Calculations on the calcium scandium oxide Ca2ScO3 in P-3m1, No. 164 with vdW-DF-cx yield a magnetic moment of 0.00 Bohr magnetons per atom.

Calculations on Sr2P2Se6 in P21/c, No. 14 with r²SCAN+rVV10 yield a magnetic moment of 0.00 Bohr magnetons per atom.

Calculations on the yttrium aluminum sulfide Y2AlS in Cmcm, No. 63 with r²SCAN yield a magnetic moment of 0.00 Bohr magnetons per atom.

With r²SCAN, we obtain for KCu(CO3)F in Pmc21, No. 26 a magnetic moment of 0.00 Bohr magnetons per atom.

Calculations on CdI2-type ZrSe2 with r²SCAN+rVV10 yield a magnetic moment of 0.00 Bohr magnetons per atom.

Calculations on the yttrium titanium nitride Y5Ti3N8 in R-3m, No. 166 with r²SCAN yield a magnetic moment of 0.00 Bohr magnetons per atom.

With r²SCAN, we obtain for the calcium iridium oxide Ca2Ir3O8 in R-3m, No. 166 (remark: the magnetic order is undecided) a magnetic moment of 0.08 Bohr magnetons per atom.

Calculations on VS4I in P-1 with r²SCAN+rVV10 yield a magnetic moment of 0.00 Bohr magnetons per atom.